Relaxed structures from a DFT study of an adlayer of N(CH3)2 on Al-terminated D023-ZrAl3(110)

They can include metastable forms and reference structures, such as a clean host or a free molecule. Learned potentials proposed many of the starting structures, and made any amorphous part.

A slab (Al66C2H6NZr18), relaxed in rev-vdW-DF2 with the first 48 atoms held:
93
Lattice="12.1265 0 0 -0.2084 12.1247 0 0 0 27.5" pbc="T T F"
Al 6.063 0 6
Al 0.993 1.01 6
Al 8.05 2.021 6
Al 2.979 3.031 6
Al 10.036 4.042 6
Al 4.966 5.052 6
Al -0.104 6.062 6
Al 6.952 7.073 6
Al 1.882 8.083 6
Al 8.938 9.094 6
Al 3.869 10.104 6
Al 10.925 11.114 6
Al 3.529 0.505 7.417
Zr 10.662 1.439 7.417
Zr 5.437 2.602 7.417
Al 0.444 3.537 7.417
Al 7.502 4.546 7.417
Zr 2.508 5.481 7.417
Zr 9.41 6.644 7.417
Al 4.416 7.579 7.417
Al 11.474 8.588 7.417
Zr 6.481 9.523 7.417
Zr 1.256 10.685 7.417
Al 8.389 11.62 7.417
Al 6.063 0 8.834
Al 0.993 1.01 8.834
Al 8.05 2.021 8.834
Al 2.979 3.031 8.834
Al 10.036 4.042 8.834
Al 4.966 5.052 8.834
Al -0.104 6.062 8.834
Al 6.952 7.073 8.834
Al 1.882 8.083 8.834
Al 8.938 9.094 8.834
Al 3.869 10.104 8.834
Al 10.925 11.114 8.834
Zr 3.451 0.581 10.25
Al 10.584 1.516 10.25
Al 5.515 2.525 10.25
Zr 0.522 3.46 10.25
Zr 7.423 4.623 10.25
Al 2.43 5.558 10.25
Al 9.488 6.567 10.25
Zr 4.495 7.502 10.25
Zr 11.396 8.665 10.25
Al 6.403 9.599 10.25
Al 1.334 10.608 10.25
Zr 8.467 11.543 10.25
Al 6.067 -0.001 11.588
Al 8.051 2.017 11.588
Al 10.036 4.042 11.584
Al -0.105 6.066 11.588
Al 1.879 8.084 11.588
Al 3.869 10.104 11.584
Al 1.003 1.02 11.731
Al 2.966 3.018 11.723
Al 4.979 5.066 11.723
Al 6.943 7.063 11.731
Al 8.954 9.11 11.713
Al 10.909 11.098 11.712
Zr 10.651 1.442 13.052
Zr 5.448 2.591 13.055
Zr 2.497 5.492 13.055
Zr 9.421 6.642 13.053
Zr 6.479 9.534 13.053
Zr 1.259 10.675 13.052
Al 11.421 8.641 13.281
Al 8.443 11.568 13.281
Al 3.464 0.565 13.419
Al 0.505 3.474 13.42
Al 7.441 4.61 13.419
Al 4.482 7.519 13.419
Al 8.053 2.025 14.241
Al 10.036 4.042 14.228
Al 12.019 6.06 14.241
Al 1.886 8.087 14.241
Al 3.869 10.104 14.228
Al 5.852 12.122 14.241
Al 2.969 3.02 14.537
Al 4.977 5.064 14.538
Al 1 1.017 14.561
Al 6.946 7.067 14.562
Al 8.912 9.067 14.591
Al 10.953 11.144 14.589
N 9.934 10.107 15.982
H 11.441 8.622 16.238
H 8.423 11.588 16.24
C 10.794 9.265 16.851
C 9.077 10.952 16.852
H 10.174 8.623 17.5
H 11.432 9.899 17.492
H 8.445 10.32 17.5
H 9.699 11.599 17.494

A slab (Al66C2H6NZr18), relaxed in rev-vdW-DF2 with the first 48 atoms held:
93
Lattice="12.1265 0 0 -0.2084 12.1247 0 0 0 27.5" pbc="T T F"
Al 6.063 0 6
Al 0.993 1.01 6
Al 8.05 2.021 6
Al 2.979 3.031 6
Al 10.036 4.042 6
Al 4.966 5.052 6
Al -0.104 6.062 6
Al 6.952 7.073 6
Al 1.882 8.083 6
Al 8.938 9.094 6
Al 3.869 10.104 6
Al 10.925 11.114 6
Al 3.529 0.505 7.417
Zr 10.662 1.439 7.417
Zr 5.437 2.602 7.417
Al 0.444 3.537 7.417
Al 7.502 4.546 7.417
Zr 2.508 5.481 7.417
Zr 9.41 6.644 7.417
Al 4.416 7.579 7.417
Al 11.474 8.588 7.417
Zr 6.481 9.523 7.417
Zr 1.256 10.685 7.417
Al 8.389 11.62 7.417
Al 6.063 0 8.834
Al 0.993 1.01 8.834
Al 8.05 2.021 8.834
Al 2.979 3.031 8.834
Al 10.036 4.042 8.834
Al 4.966 5.052 8.834
Al -0.104 6.062 8.834
Al 6.952 7.073 8.834
Al 1.882 8.083 8.834
Al 8.938 9.094 8.834
Al 3.869 10.104 8.834
Al 10.925 11.114 8.834
Zr 3.451 0.581 10.25
Al 10.584 1.516 10.25
Al 5.515 2.525 10.25
Zr 0.522 3.46 10.25
Zr 7.423 4.623 10.25
Al 2.43 5.558 10.25
Al 9.488 6.567 10.25
Zr 4.495 7.502 10.25
Zr 11.396 8.665 10.25
Al 6.403 9.599 10.25
Al 1.334 10.608 10.25
Zr 8.467 11.543 10.25
Al 8.043 2.02 11.598
Al 10.036 4.038 11.586
Al -0.101 6.062 11.586
Al 1.883 8.089 11.598
Al 3.878 10.124 11.635
Al 5.835 12.114 11.634
Al 0.999 1.023 11.712
Al 2.967 3.025 11.712
Al 4.977 5.067 11.713
Al 6.945 7.056 11.707
Al 8.955 9.1 11.707
Al 10.911 11.103 11.713
Zr 5.441 2.602 13.044
Zr 9.425 6.628 13.043
Zr 6.498 9.506 13.001
Zr 1.257 10.681 13.045
Zr 10.65 1.441 13.054
Zr 2.506 5.493 13.054
Al 3.475 0.557 13.256
Al 0.504 3.477 13.408
Al 7.445 4.602 13.408
Al 4.48 7.548 13.447
Al 11.418 8.643 13.408
Al 8.42 11.557 13.449
Al 10.033 4.035 14.239
Al -0.098 6.065 14.239
Al 8.038 2.023 14.256
Al 1.88 8.094 14.257
Al 6.029 0.028 14.379
Al 3.842 10.138 14.381
Al 1.022 1.019 14.529
Al 2.971 3.002 14.529
Al 4.979 5.061 14.532
Al 6.954 7.059 14.516
Al 8.953 9.092 14.516
Al 10.915 11.101 14.531
N 4.82 11.158 15.848
H 3.518 0.513 16.121
H 6.331 9.678 16.118
C 5.676 10.323 16.723
C 3.967 11.996 16.723
H 4.8 0.517 17.365
H 5.055 9.681 17.373
H 6.31 10.96 17.366
H 3.338 11.36 17.37

A slab (Al66C4H12N2Zr18), relaxed in rev-vdW-DF2 with the first 48 atoms held:
102
Lattice="12.1265 0 0 -0.2084 12.1247 0 0 0 27.5" pbc="T T F"
Al 6.063 0 6
Al 0.993 1.01 6
Al 8.05 2.021 6
Al 2.979 3.031 6
Al 10.036 4.042 6
Al 4.966 5.052 6
Al -0.104 6.062 6
Al 6.952 7.073 6
Al 1.882 8.083 6
Al 8.938 9.094 6
Al 3.869 10.104 6
Al 10.925 11.114 6
Al 3.529 0.505 7.417
Zr 10.662 1.439 7.417
Zr 5.437 2.602 7.417
Al 0.444 3.537 7.417
Al 7.502 4.546 7.417
Zr 2.508 5.481 7.417
Zr 9.41 6.644 7.417
Al 4.416 7.579 7.417
Al 11.474 8.588 7.417
Zr 6.481 9.523 7.417
Zr 1.256 10.685 7.417
Al 8.389 11.62 7.417
Al 6.063 0 8.834
Al 0.993 1.01 8.834
Al 8.05 2.021 8.834
Al 2.979 3.031 8.834
Al 10.036 4.042 8.834
Al 4.966 5.052 8.834
Al -0.104 6.062 8.834
Al 6.952 7.073 8.834
Al 1.882 8.083 8.834
Al 8.938 9.094 8.834
Al 3.869 10.104 8.834
Al 10.925 11.114 8.834
Zr 3.451 0.581 10.25
Al 10.584 1.516 10.25
Al 5.515 2.525 10.25
Zr 0.522 3.46 10.25
Zr 7.423 4.623 10.25
Al 2.43 5.558 10.25
Al 9.488 6.567 10.25
Zr 4.495 7.502 10.25
Zr 11.396 8.665 10.25
Al 6.403 9.599 10.25
Al 1.334 10.608 10.25
Zr 8.467 11.543 10.25
Al 8.05 2.021 11.591
Al 10.032 4.043 11.588
Al 12.021 6.067 11.588
Al 1.883 8.083 11.59
Al 3.87 10.1 11.588
Al 5.859 12.123 11.588
Al 1.003 1.021 11.733
Al 2.969 3.021 11.733
Al 4.982 5.068 11.716
Al 6.94 7.06 11.722
Al 8.951 9.106 11.722
Al 10.909 11.098 11.716
Zr 10.65 1.445 13.057
Zr 5.449 2.598 13.058
Zr 2.503 5.493 13.058
Zr 9.413 6.641 13.055
Zr 6.478 9.526 13.055
Zr 1.261 10.674 13.057
Al 7.448 4.603 13.287
Al 4.474 7.526 13.287
Al 11.417 8.641 13.287
Al 8.443 11.564 13.287
Al 3.468 0.565 13.419
Al 0.505 3.477 13.419
Al 8.05 2.02 14.243
Al 10.036 4.045 14.234
Al 12.019 6.062 14.234
Al 1.881 8.083 14.243
Al 3.872 10.104 14.234
Al 5.854 12.122 14.234
Al 1.004 1.022 14.559
Al 2.968 3.019 14.559
Al 4.942 5.028 14.588
Al 6.975 7.096 14.605
Al 8.916 9.071 14.607
Al 10.949 11.139 14.587
N 5.953 6.056 15.998
N 9.941 10.113 15.999
H 7.463 4.576 16.249
H 4.447 7.541 16.249
H 8.427 11.591 16.25
H 11.444 8.626 16.25
C 6.81 5.21 16.864
C 5.093 6.899 16.864
C 10.805 9.274 16.865
C 9.087 10.963 16.865
H 6.19 4.56 17.505
H 7.443 5.841 17.513
H 4.454 6.268 17.507
H 5.713 7.544 17.512
H 10.188 8.637 17.523
H 11.45 9.908 17.498
H 8.461 10.336 17.524
H 9.711 11.62 17.496

A slab (Al66C4H12N2Zr18), relaxed in rev-vdW-DF2 with the first 48 atoms held:
102
Lattice="12.1265 0 0 -0.2084 12.1247 0 0 0 27.5" pbc="T T F"
Al 6.063 0 6
Al 0.993 1.01 6
Al 8.05 2.021 6
Al 2.979 3.031 6
Al 10.036 4.042 6
Al 4.966 5.052 6
Al -0.104 6.062 6
Al 6.952 7.073 6
Al 1.882 8.083 6
Al 8.938 9.094 6
Al 3.869 10.104 6
Al 10.925 11.114 6
Al 3.529 0.505 7.417
Zr 10.662 1.439 7.417
Zr 5.437 2.602 7.417
Al 0.444 3.537 7.417
Al 7.502 4.546 7.417
Zr 2.508 5.481 7.417
Zr 9.41 6.644 7.417
Al 4.416 7.579 7.417
Al 11.474 8.588 7.417
Zr 6.481 9.523 7.417
Zr 1.256 10.685 7.417
Al 8.389 11.62 7.417
Al 6.063 0 8.834
Al 0.993 1.01 8.834
Al 8.05 2.021 8.834
Al 2.979 3.031 8.834
Al 10.036 4.042 8.834
Al 4.966 5.052 8.834
Al -0.104 6.062 8.834
Al 6.952 7.073 8.834
Al 1.882 8.083 8.834
Al 8.938 9.094 8.834
Al 3.869 10.104 8.834
Al 10.925 11.114 8.834
Zr 3.451 0.581 10.25
Al 10.584 1.516 10.25
Al 5.515 2.525 10.25
Zr 0.522 3.46 10.25
Zr 7.423 4.623 10.25
Al 2.43 5.558 10.25
Al 9.488 6.567 10.25
Zr 4.495 7.502 10.25
Zr 11.396 8.665 10.25
Al 6.403 9.599 10.25
Al 1.334 10.608 10.25
Zr 8.467 11.543 10.25
Al 6.063 0 11.581
Al 8.043 2.022 11.581
Al 10.034 4.048 11.581
Al -0.104 6.062 11.581
Al 1.884 8.076 11.581
Al 3.875 10.102 11.581
Al 1.003 1.021 11.718
Al 2.968 3.019 11.739
Al 4.98 5.066 11.715
Al 6.939 7.059 11.716
Al 8.95 9.105 11.739
Al 10.915 11.104 11.718
Zr 10.65 1.452 13.008
Zr 1.268 10.673 13.008
Zr 5.442 2.595 13.057
Zr 2.502 5.486 13.057
Zr 9.416 6.639 13.057
Zr 6.476 9.529 13.057
Al 7.441 4.605 13.278
Al 4.477 7.519 13.278
Al 3.435 0.572 13.48
Al 0.513 3.445 13.48
Al 11.405 8.68 13.48
Al 8.482 11.553 13.48
Al 6.063 0 14.218
Al 8.055 2.021 14.224
Al 10.035 4.035 14.224
Al -0.104 6.062 14.218
Al 1.883 8.089 14.224
Al 3.862 10.103 14.224
Al 2.977 3.028 14.584
Al 4.939 5.025 14.588
Al 6.979 7.1 14.588
Al 8.941 9.096 14.584
Al 0.952 0.969 14.678
Al 10.966 11.156 14.678
N 5.959 6.062 15.984
N 0 0 16.208
H 7.468 4.58 16.236
H 4.451 7.545 16.236
H 10.622 1.478 16.439
H 1.296 10.646 16.439
C 6.818 5.218 16.851
C 5.1 6.906 16.851
C 11.267 0.844 17.065
C 0.651 11.28 17.065
H 6.197 4.571 17.496
H 7.454 5.85 17.496
H 4.465 6.275 17.496
H 5.721 7.553 17.496
H 10.627 0.218 17.712
H 11.882 1.495 17.712
H 0.036 10.629 17.712
H 1.291 11.906 17.712

A slab (Al66C6H18N3Zr18), relaxed in rev-vdW-DF2 with the first 48 atoms held:
111
Lattice="12.1265 0 0 -0.2084 12.1247 0 0 0 27.5" pbc="T T F"
Al 6.063 0 6
Al 0.993 1.01 6
Al 8.05 2.021 6
Al 2.979 3.031 6
Al 10.036 4.042 6
Al 4.966 5.052 6
Al -0.104 6.062 6
Al 6.952 7.073 6
Al 1.882 8.083 6
Al 8.938 9.094 6
Al 3.869 10.104 6
Al 10.925 11.114 6
Al 3.529 0.505 7.417
Zr 10.662 1.439 7.417
Zr 5.437 2.602 7.417
Al 0.444 3.537 7.417
Al 7.502 4.546 7.417
Zr 2.508 5.481 7.417
Zr 9.41 6.644 7.417
Al 4.416 7.579 7.417
Al 11.474 8.588 7.417
Zr 6.481 9.523 7.417
Zr 1.256 10.685 7.417
Al 8.389 11.62 7.417
Al 6.063 0 8.834
Al 0.993 1.01 8.834
Al 8.05 2.021 8.834
Al 2.979 3.031 8.834
Al 10.036 4.042 8.834
Al 4.966 5.052 8.834
Al -0.104 6.062 8.834
Al 6.952 7.073 8.834
Al 1.882 8.083 8.834
Al 8.938 9.094 8.834
Al 3.869 10.104 8.834
Al 10.925 11.114 8.834
Zr 3.451 0.581 10.25
Al 10.584 1.516 10.25
Al 5.515 2.525 10.25
Zr 0.522 3.46 10.25
Zr 7.423 4.623 10.25
Al 2.43 5.558 10.25
Al 9.488 6.567 10.25
Zr 4.495 7.502 10.25
Zr 11.396 8.665 10.25
Al 6.403 9.599 10.25
Al 1.334 10.608 10.25
Zr 8.467 11.543 10.25
Al 6.064 0 11.59
Al 8.05 2.021 11.59
Al 10.036 4.041 11.59
Al -0.104 6.062 11.59
Al 1.883 8.083 11.59
Al 3.869 10.104 11.59
Al 1.007 1.024 11.724
Al 2.966 3.018 11.724
Al 4.98 5.066 11.724
Al 6.939 7.059 11.724
Al 8.952 9.107 11.724
Al 10.912 11.101 11.724
Zr 10.658 1.444 13.063
Zr 5.443 2.597 13.061
Zr 2.505 5.486 13.063
Zr 9.416 6.638 13.061
Zr 6.477 9.527 13.063
Zr 1.262 10.68 13.061
Al 3.474 0.559 13.291
Al 0.502 3.481 13.296
Al 7.447 4.6 13.292
Al 4.474 7.523 13.296
Al 11.42 8.642 13.291
Al 8.447 11.564 13.296
Al 6.065 0 14.237
Al 8.051 2.02 14.237
Al 10.038 4.041 14.237
Al -0.103 6.062 14.237
Al 1.883 8.083 14.237
Al 3.869 10.104 14.237
Al 0.976 0.989 14.604
Al 3.002 3.05 14.604
Al 4.948 5.03 14.604
Al 6.975 7.092 14.604
Al 8.921 9.072 14.604
Al 10.947 11.133 14.604
N 1.993 2.016 16.013
N 5.966 6.058 16.013
N 9.939 10.099 16.013
H 3.502 0.534 16.252
H 0.487 3.498 16.267
H 7.474 4.575 16.253
H 4.461 7.541 16.267
H 11.447 8.617 16.252
H 8.432 11.581 16.267
C 2.854 1.17 16.872
C 1.138 2.859 16.881
C 6.827 5.212 16.872
C 5.111 6.901 16.881
C 10.799 9.253 16.872
C 9.083 10.941 16.88
H 2.237 0.52 17.518
H 3.494 1.799 17.517
H 0.501 2.228 17.527
H 1.759 3.506 17.526
H 6.21 4.562 17.518
H 7.467 5.841 17.517
H 4.474 6.271 17.527
H 5.732 7.548 17.525
H 10.182 8.602 17.517
H 11.438 9.881 17.518
H 8.446 10.31 17.526
H 9.704 11.588 17.526

A slab (Al66C6H18N3Zr18), relaxed in rev-vdW-DF2 with the first 48 atoms held:
111
Lattice="12.1265 0 0 -0.2084 12.1247 0 0 0 27.5" pbc="T T F"
Al 6.063 0 6
Al 0.993 1.01 6
Al 8.05 2.021 6
Al 2.979 3.031 6
Al 10.036 4.042 6
Al 4.966 5.052 6
Al -0.104 6.062 6
Al 6.952 7.073 6
Al 1.882 8.083 6
Al 8.938 9.094 6
Al 3.869 10.104 6
Al 10.925 11.114 6
Al 3.529 0.505 7.417
Zr 10.662 1.439 7.417
Zr 5.437 2.602 7.417
Al 0.444 3.537 7.417
Al 7.502 4.546 7.417
Zr 2.508 5.481 7.417
Zr 9.41 6.644 7.417
Al 4.416 7.579 7.417
Al 11.474 8.588 7.417
Zr 6.481 9.523 7.417
Zr 1.256 10.685 7.417
Al 8.389 11.62 7.417
Al 6.063 0 8.834
Al 0.993 1.01 8.834
Al 8.05 2.021 8.834
Al 2.979 3.031 8.834
Al 10.036 4.042 8.834
Al 4.966 5.052 8.834
Al -0.104 6.062 8.834
Al 6.952 7.073 8.834
Al 1.882 8.083 8.834
Al 8.938 9.094 8.834
Al 3.869 10.104 8.834
Al 10.925 11.114 8.834
Zr 3.451 0.581 10.25
Al 10.584 1.516 10.25
Al 5.515 2.525 10.25
Zr 0.522 3.46 10.25
Zr 7.423 4.623 10.25
Al 2.43 5.558 10.25
Al 9.488 6.567 10.25
Zr 4.495 7.502 10.25
Zr 11.396 8.665 10.25
Al 6.403 9.599 10.25
Al 1.334 10.608 10.25
Zr 8.467 11.543 10.25
Al 8.051 2.025 11.588
Al 10.034 4.048 11.601
Al -0.092 6.076 11.634
Al 1.869 8.07 11.634
Al 3.862 10.106 11.601
Al 5.85 12.123 11.588
Al 1.008 1.03 11.71
Al 2.974 3.015 11.711
Al 4.982 5.058 11.711
Al 6.933 7.057 11.71
Al 8.94 9.103 11.722
Al 10.916 11.113 11.722
Zr 2.528 5.461 13.006
Zr 9.412 6.636 13.044
Zr 1.264 10.683 13.044
Zr 10.664 1.455 13.061
Zr 5.444 2.595 13.053
Zr 6.465 9.521 13.061
Al 3.485 0.549 13.272
Al 0.504 3.511 13.322
Al 7.456 4.589 13.272
Al 4.444 7.519 13.322
Al 11.421 8.64 13.26
Al 8.449 11.562 13.408
Al 8.054 2.021 14.237
Al 5.855 12.12 14.237
Al 10.038 4.058 14.262
Al 3.853 10.102 14.262
Al 12.005 6.105 14.378
Al 1.84 8.1 14.377
Al 8.967 9.102 14.541
Al 10.916 11.086 14.54
Al 0.975 0.969 14.573
Al 3.007 3.044 14.598
Al 4.954 5.024 14.598
Al 6.993 7.092 14.573
N 0.81 7.151 15.872
N 2 1.966 15.992
N 6.014 6.049 15.991
H 11.43 8.643 16.082
H 3.533 0.503 16.2
H 7.506 4.545 16.201
H 2.303 5.677 16.213
H 0.479 3.423 16.292
H 4.527 7.542 16.291
C -0.057 8.007 16.708
C 2.868 1.107 16.832
C 6.889 5.198 16.833
C 1.635 6.338 16.788
C 1.122 2.756 16.885
C 5.206 6.911 16.884
H 0.992 5.72 17.439
H 2.248 6.99 17.436
H 11.418 7.386 17.351
H 0.555 8.661 17.356
H 2.256 0.426 17.45
H 3.489 1.727 17.504
H 0.475 2.089 17.483
H 6.281 4.565 17.503
H 7.558 5.823 17.451
H 5.859 7.571 17.483
H 1.727 3.365 17.579
H 4.607 6.295 17.578

A slab (Al66C8H24N4Zr18), relaxed in rev-vdW-DF2 with the first 48 atoms held:
120
Lattice="12.1265 0 0 -0.2084 12.1247 0 0 0 27.5" pbc="T T F"
Al 6.063 0 6
Al 0.993 1.01 6
Al 8.05 2.021 6
Al 2.979 3.031 6
Al 10.036 4.042 6
Al 4.966 5.052 6
Al -0.104 6.062 6
Al 6.952 7.073 6
Al 1.882 8.083 6
Al 8.938 9.094 6
Al 3.869 10.104 6
Al 10.925 11.114 6
Al 3.529 0.505 7.417
Zr 10.662 1.439 7.417
Zr 5.437 2.602 7.417
Al 0.444 3.537 7.417
Al 7.502 4.546 7.417
Zr 2.508 5.481 7.417
Zr 9.41 6.644 7.417
Al 4.416 7.579 7.417
Al 11.474 8.588 7.417
Zr 6.481 9.523 7.417
Zr 1.256 10.685 7.417
Al 8.389 11.62 7.417
Al 6.063 0 8.834
Al 0.993 1.01 8.834
Al 8.05 2.021 8.834
Al 2.979 3.031 8.834
Al 10.036 4.042 8.834
Al 4.966 5.052 8.834
Al -0.104 6.062 8.834
Al 6.952 7.073 8.834
Al 1.882 8.083 8.834
Al 8.938 9.094 8.834
Al 3.869 10.104 8.834
Al 10.925 11.114 8.834
Zr 3.451 0.581 10.25
Al 10.584 1.516 10.25
Al 5.515 2.525 10.25
Zr 0.522 3.46 10.25
Zr 7.423 4.623 10.25
Al 2.43 5.558 10.25
Al 9.488 6.567 10.25
Zr 4.495 7.502 10.25
Zr 11.396 8.665 10.25
Al 6.403 9.599 10.25
Al 1.334 10.608 10.25
Zr 8.467 11.543 10.25
Al 8.048 2.025 11.56
Al 10.038 4.044 11.589
Al -0.104 6.062 11.588
Al 1.88 8.08 11.588
Al 3.87 10.1 11.56
Al 6.063 0 11.681
Al 1.011 1.026 11.726
Al 2.968 3.016 11.727
Al 4.978 5.064 11.72
Al 6.94 7.06 11.72
Al 8.95 9.109 11.727
Al 10.907 11.099 11.726
Zr 5.45 2.606 13.048
Zr 6.468 9.519 13.047
Zr 10.656 1.446 13.052
Zr 2.505 5.479 13.059
Zr 9.413 6.645 13.059
Zr 1.262 10.679 13.052
Al 3.51 0.548 13.308
Al 0.497 3.484 13.285
Al 7.443 4.617 13.295
Al 4.475 7.508 13.294
Al 11.421 8.641 13.285
Al 8.408 11.577 13.308
Al 8.055 2.049 14.184
Al 10.037 4.046 14.234
Al -0.104 6.062 14.235
Al 1.881 8.079 14.234
Al 3.863 10.076 14.184
Al 6.063 0 14.566
Al 0.965 0.989 14.59
Al 3.016 3.036 14.612
Al 4.953 5.023 14.608
Al 6.965 7.103 14.608
Al 8.902 9.089 14.612
Al 10.952 11.136 14.59
N 1.952 2.026 16
N 5.958 6.063 16.017
N 9.965 10.098 16
H 0.446 3.519 16.207
H 11.471 8.604 16.207
H 3.495 0.585 16.312
H 7.479 4.595 16.265
H 4.437 7.531 16.264
H 8.422 11.54 16.312
N 6.063 0 16.423
H 6.467 2.058 16.624
H 5.451 10.067 16.625
C 1.073 2.875 16.838
C 10.845 9.25 16.839
C 2.77 1.172 16.894
C 6.824 5.228 16.882
C 5.091 6.899 16.881
C 9.147 10.953 16.894
C 6.352 1.156 17.245
C 5.566 10.97 17.246
H 2.125 0.481 17.467
H 0.412 2.247 17.463
H 1.679 3.516 17.504
H 6.212 4.576 17.531
H 7.458 5.865 17.525
H 4.457 6.262 17.524
H 5.704 7.551 17.53
H 10.239 8.609 17.504
H 11.506 9.877 17.463
H 9.793 11.643 17.467
H 3.327 1.799 17.611
H 8.59 10.325 17.611
H 7.285 1.022 17.839
H 4.633 11.103 17.839
H 5.542 1.356 17.979
H 6.376 10.769 17.979

A slab (Al66C8H24N4Zr18), relaxed in rev-vdW-DF2 with the first 48 atoms held:
120
Lattice="12.1265 0 0 -0.2084 12.1247 0 0 0 27.5" pbc="T T F"
Al 6.063 0 6
Al 0.993 1.01 6
Al 8.05 2.021 6
Al 2.979 3.031 6
Al 10.036 4.042 6
Al 4.966 5.052 6
Al -0.104 6.062 6
Al 6.952 7.073 6
Al 1.882 8.083 6
Al 8.938 9.094 6
Al 3.869 10.104 6
Al 10.925 11.114 6
Al 3.529 0.505 7.417
Zr 10.662 1.439 7.417
Zr 5.437 2.602 7.417
Al 0.444 3.537 7.417
Al 7.502 4.546 7.417
Zr 2.508 5.481 7.417
Zr 9.41 6.644 7.417
Al 4.416 7.579 7.417
Al 11.474 8.588 7.417
Zr 6.481 9.523 7.417
Zr 1.256 10.685 7.417
Al 8.389 11.62 7.417
Al 6.063 0 8.834
Al 0.993 1.01 8.834
Al 8.05 2.021 8.834
Al 2.979 3.031 8.834
Al 10.036 4.042 8.834
Al 4.966 5.052 8.834
Al -0.104 6.062 8.834
Al 6.952 7.073 8.834
Al 1.882 8.083 8.834
Al 8.938 9.094 8.834
Al 3.869 10.104 8.834
Al 10.925 11.114 8.834
Zr 3.451 0.581 10.25
Al 10.584 1.516 10.25
Al 5.515 2.525 10.25
Zr 0.522 3.46 10.25
Zr 7.423 4.623 10.25
Al 2.43 5.558 10.25
Al 9.488 6.567 10.25
Zr 4.495 7.502 10.25
Zr 11.396 8.665 10.25
Al 6.403 9.599 10.25
Al 1.334 10.608 10.25
Zr 8.467 11.543 10.25
Al 8.048 2.025 11.56
Al 10.038 4.044 11.589
Al -0.104 6.062 11.588
Al 1.88 8.08 11.589
Al 3.87 10.1 11.56
Al 6.063 0 11.681
Al 1.011 1.026 11.726
Al 2.968 3.016 11.727
Al 4.978 5.064 11.72
Al 6.94 7.06 11.72
Al 8.95 9.109 11.727
Al 10.907 11.099 11.726
Zr 5.45 2.606 13.048
Zr 6.468 9.519 13.047
Zr 10.656 1.445 13.052
Zr 2.505 5.48 13.059
Zr 9.413 6.645 13.059
Zr 1.262 10.679 13.052
Al 3.509 0.548 13.308
Al 0.497 3.484 13.285
Al 7.443 4.617 13.294
Al 4.475 7.508 13.294
Al 11.421 8.641 13.285
Al 8.409 11.577 13.308
Al 8.055 2.048 14.183
Al 10.037 4.045 14.234
Al -0.104 6.062 14.235
Al 1.881 8.08 14.234
Al 3.863 10.077 14.183
Al 6.063 0 14.568
Al 0.966 0.989 14.59
Al 3.016 3.038 14.612
Al 4.952 5.023 14.608
Al 6.965 7.102 14.608
Al 8.902 9.087 14.611
Al 10.952 11.136 14.59
N 1.954 2.028 16
N 5.959 6.062 16.017
N 9.964 10.097 16
H 0.443 3.516 16.207
H 11.473 8.608 16.207
H 3.5 0.59 16.312
H 7.477 4.592 16.265
H 4.44 7.532 16.264
H 8.417 11.535 16.311
N 6.063 0 16.425
H 6.503 2.051 16.627
H 5.415 10.074 16.627
C 1.073 2.875 16.839
C 10.843 9.25 16.839
C 2.775 1.176 16.894
C 6.823 5.225 16.882
C 5.094 6.899 16.881
C 9.142 10.949 16.893
C 6.367 1.151 17.248
C 5.55 10.974 17.248
H 2.132 0.485 17.469
H 0.415 2.246 17.465
H 1.678 3.518 17.503
H 6.209 4.574 17.53
H 7.457 5.86 17.526
H 4.459 6.264 17.525
H 5.707 7.551 17.53
H 10.238 8.606 17.502
H 11.501 9.878 17.466
H 9.785 11.64 17.469
H 3.332 1.806 17.61
H 8.585 10.319 17.609
H 7.292 1.001 17.848
H 4.625 11.124 17.848
H 5.554 1.367 17.975
H 6.363 10.757 17.975
